First-principles data

| Compound | Space group | Case | Method | Remark | Result |
|---|---|---|---|---|---|
| rhombohedral ordered Al1.5Ga0.5Se3 | No. 146 | - | GGA-PBE | - | harmonic average of the effective mass of holes over crystal directions 0.499 m_0; G_VRH 32.37 GPa; Young's modulus (Voigt–Reuss–Hill average) 84.35 GPa; stiffness matrix element C11 123.9 GPa; stiffness matrix element C12 54.63 GPa |
| monoclinic YLuF6 | No. 10 | - | GGA-PBEsol | doubtful | harmonic average of the effective mass of holes over crystal directions 2.366 m_0 |
| cubic K2SnBr6 | Fm-3m | on the lattice of K2SeBr6 | r²SCAN | doubtful | harmonic average of the effective mass of holes over crystal directions 1.046 m_0 |
| monoclinic CdSnO3 | No. 12 | -2% (001) biaxial strain | r²SCAN | doubtful | harmonic average of the effective mass of holes over crystal directions 4.857 m_0; elastic strain energy 5.829 meV atom⁻¹ |
| tetragonal ordered Hf0.25Zr0.75O2 | No. 121 | - | GGA-PBEsol | doubtful | harmonic average of the effective mass of holes over crystal directions 1.516 m_0 |
| orthorhombic ordered Ga0.5Al0.5N | No. 31 | +3% (100) biaxial strain | GLLB-SC | - | harmonic average of the effective mass of holes over crystal directions 0.614 m_0 |
| tetragonal Mg6N2PSb | No. 123 | - | PBE+D3(BJ) | - | harmonic average of the effective mass of holes over crystal directions 0.232 m_0 |
| monoclinic ordered W0.25Mo0.75SSe | No. 6 | -3% (001) biaxial strain | GFN1-xTB (tight binding) | doubtful: it relaxed to a cell whose proportions differ from the given one's by over 8% | harmonic average of the effective mass of holes over crystal directions 1.330 m_0; elastic strain energy 19.79 meV atom⁻¹; average in-plane normal stress (+ tensile, − compressive) -5.978 GPa |